Computed values

compound  space group  case  theory  remark  formation energy [eV]
ZrTiN2  Pmmn  neutral Ti vacancy, 32-atom cell, from the pure elements  PET-OMAD-S (machine-learned potential)  -  3.7
GaAlNP  P3m1  neutral Cu interstitial, 36-atom cell, from the pure elements  LDA  doubtful: it includes the strain energy of another functional's geometry  1.1